Computed values

| crystal | space group | theory | formation energy [eV per atom] |
|---|---|---|---|
| PtPdGeSi | Pm, #6 | PBE | -0.49 |
| LiPd2Sb | Fm-3m, #225 | rev-vdW-DF2 | -0.49 |